* NbRhGe (F-43m, no. 216): WC mh* (harmonic average over directions) 0.408 m₀
* Cd5STeSe3 (P1, no. 1): BEEF-vdW mh* (harmonic average over directions) 0.190 m₀, mixing energy relative to Cd5STe4 and Cd5SSe4 in the I-4 structure 4.265 meV per atom
* Na3InI2Cl4 (P-1): r²SCAN+D3(BJ)-ATM (remark: doubtful) mh* (harmonic average over directions) 3.748 m₀
* InGa5P5As (P3m1): TM mh* (harmonic average over directions) 0.260 m₀
* Al4SeS3Cl4 (P3m1, no. 156): rSCAN (remark: doubtful) mh* (harmonic average over directions) 1.435 m₀
* LuInO2F2 (Pc): r²SCAN+D4 (remark: doubtful) mh* (harmonic average over directions) 1.592 m₀, mixing energy relative to InOF and LuOF in the P21/c structure 22.98 meV per atom
* Mg2Zn2CdO5 (Cm, no. 8): r²SCAN+D3(BJ)-ATM mh* (harmonic average over directions) 1.305 m₀
* Cd2GeSiAs4 (I-4, no. 82): GLLB-SC mh* (harmonic average over directions) 0.084 m₀
* Lu2HfZrN2O4 (C2, no. 5): r²SCAN+D3(BJ) mh* (harmonic average over directions) 1.039 m₀
* Li5NI2 (Immm, no. 71): HSE06 (remark: doubtful) mh* (harmonic average over directions) 2.985 m₀
* ordered Cd0.75Zn0.25Te (R3m, no. 160): LDA mh* (harmonic average over directions) 0.118 m₀
* Rb2Na2HgAs2 (R-3m, no. 166): PBEsol+SOC mh* (harmonic average over directions) 0.971 m₀, shear modulus (VRH average) 3.65 GPa, polycrystalline Young's modulus (Hill) 10.21 GPa, single-crystal elastic constant C11 26.13 GPa, single-crystal elastic constant C12 9.04 GPa